Simulation summary

Fr2RhF5 in P4/mmm by rMS-RPBEl -> magnetic moment 0.00 μB/atom
La2InGa3Al4 in Amm2, under uniaxial strain of -1.6% in the [001] direction by DFT-r2SCAN -> calculated band gap 0.00 eV
LaTeI in P4/nmm by GW (G0W0@HSE06) -> calculated band gap 1.38 eV
MoRuHg in I4mm, cell parameters taken from MoRuAu by PET-OMAD-S (machine-learned potential) -> lowest optical phonon at the zone centre (negative if imaginary) 162.0 cm⁻¹
Na2InGaS4 in I-4 by PET-OMAD-S (machine-learned potential) -> bulk modulus 31 GPa
Rb2VCl3F in Immm, under uniaxial strain of +2.4% in the [001] direction by PBEsol+U (remark: not the ground state) -> largest spin moment on one atom 2.705 μB
K2Ag2Cd2SeS3 in P1 by DFT-PBEsol (remark: doubtful: the cell and its end members may not have kept one structure) -> energy of mixing from KAgCdSe2 and KAgCdS2 in the P2/c structure 1.269 meV/atom
Zn3HgSSeTe2 in Cm by PET-OMAD-S (machine-learned potential) -> transverse speed of sound in a polycrystal 1.866 km/s, elastic Debye temperature 210.9 K
LaRu2SiAs in I4mm, -1% biaxial strain in the (001) plane by DFT-HSE06 -> calculated band gap 0.00 eV
Y6InBiO2 in Fm-3m by MACE-MPA-0 (machine-learned potential) -> formation energy -1.47 eV/atom
LiMgPdSn in F-43m by DFT-HSE06 -> density of states within about 0.2 eV of the Fermi level 0.230 states/eV per atom, mean Fermi velocity 11.43 10⁵ m/s
ZrTiAu in I4mm by DFT-HSE06 -> bulk modulus 137 GPa
M'-type gadolinium tantalate, biaxially strained by -1% in the (001) plane by DFT-PBEsol (remark: without LO-TO splitting) -> highest zone-center phonon 801 cm-1
NiZrO3 in R-3 by PBEsol+DMFT -> largest lasting moment of a d shell in the paramagnet 1.882 μB, largest instantaneous moment of a d shell 1.917 μB
AlGa3P2Sb2 in C2, biaxially strained by -3% in the (100) plane by DFT-HSE06 -> calculated smallest direct gap 2.013 eV
Al3B2P3As2 in R3m, biaxially strained by -1.5% in the (0001) plane by DFT-HSE06 -> volume 17.3 Å³/atom
PbZn3Se4 in P-43m by r2SCAN+rVV10+SOC -> formation energy -0.58 eV/atom
KTaN2 in I-42d by DFT-PBEsol -> volume 18.1 Å³/atom
CdB2SiO6 in R-3 by LDA+U -> electron effective mass 0.61 m_e
InGa2AlO6 in R-3 by DFT-PBEsol -> elastic Debye temperature 595.9 K
TiAuZn2 in F-43m by SCAN+rVV10 -> formation energy -0.38 eV/atom
SrCd2TeO6 in R-3 by DFT-HSE06 -> calculated band gap 3.31 eV
PdSe2Br6 in P-1, 4 GPa by rVV10 (remark: without LO-TO splitting) -> highest zone-center phonon 263 cm-1
W2VMo in Fm-3m by DFT-r2SCAN -> volume 15.1 Å³/atom